tetragonal CuMoRh2 (I4/mmm) (compare: mixture) was studied in BEEF-vdW, where its formation energy in BEEF-vdW equals -0.106 eV per atom, its spread of the formation energy over BEEF-vdW's ensemble equals 0.031 eV per atom, its spread of the energy above the mixture of its competing phases equals 12 meV per atom and its share of the ensemble in which it lies below the mixture of its competing phases equals 0.00 %.
Within BEEF-vdW, cubic Cu4MgY (F-43m) (compare: mixture) is found to have a formation energy in BEEF-vdW of -0.244 eV per atom, a spread of the formation energy over BEEF-vdW's ensemble of 0.043 eV per atom, a spread of the energy above the mixture of its competing phases of 15 meV per atom and a share of the ensemble in which it lies below the mixture of its competing phases of 98 %.